Simulation summary

formula & space group & system & functional & result \\
\hline
Ge₆Si₅C & No. 25 & point defect Al_Si (site 2 of 5), 1 in 20 & r²SCAN+SOC & electronic DOS in a window of about ±0.4 eV centered on the Fermi energy 0.087 states/eV per atom \\
V₂NiAu intermetallic & No. 123 & - & vdW-DF-C09 & electronic DOS in a window of about ±0.4 eV centered on the Fermi energy 1.047 states/eV per atom \\
titanium aluminum carbide (Ti₃AlC) & No. 166 & point defect S_C, 1 in 7 & DFT-r2SCAN & electronic DOS in a window of about ±0.4 eV centered on the Fermi energy 0.766 states/eV per atom \\
ScFe₂CP & No. 63 & neutral point defect Fe_P, 30-atom cell & DFT-r2SCAN & electronic DOS in a window of about ±0.4 eV centered on the Fermi energy 0.564 states/eV per atom \\
Sc4Sb3Te & Cmmm & - & DFT-r2SCAN & electronic DOS in a window of about ±0.4 eV centered on the Fermi energy 0.342 states/eV per atom \\
TiZrCN & No. 99 & point defect B_C (next to 5 Ti and 1 Zr), 1 in 8 & optPBE-vdW & electronic DOS in a window of about ±0.4 eV centered on the Fermi energy 0.270 states/eV per atom \\
ScTiMn₄ intermetallic & No. 216 & - & WC & electronic DOS in a window of about ±0.4 eV centered on the Fermi energy 1.190 states/eV per atom; spin polarisation near the Fermi level 29.65 %; maximum atom-resolved spin moment 0.600 μ_B \\
yttrium tantalum germanide (YTaGe) & No. 129 & point defect Ga_Ge, 1 in 8 & HISS & electronic DOS in a window of about ±0.4 eV centered on the Fermi energy 0.572 states/eV per atom \\
TiPdIn & P-62m & - & DFT-PBEsol & electronic DOS in a window of about ±0.4 eV centered on the Fermi energy 0.758 states/eV per atom; Voigt–Reuss–Hill shear modulus 51.84 GPa; Hill-averaged Young's modulus 138.1 GPa; elastic modulus C11 229.6 GPa; elastic modulus C12 116.1 GPa; elastic modulus C13 107.5 GPa \\
CuAl₅ intermetallic & No. 164 & - & DFT-PBEsol & electronic DOS in a window of about ±0.4 eV centered on the Fermi energy 0.398 states/eV per atom \\
nickel arsenide (Ni₅As) & No. 12 & - & DFT-HSE06 & electronic DOS in a window of about ±0.4 eV centered on the Fermi energy 0.655 states/eV per atom \\
hcp Rb & No. 194 & - & DFT-r2SCAN & electronic DOS in a window of about ±0.4 eV centered on the Fermi energy 0.845 states/eV per atom \\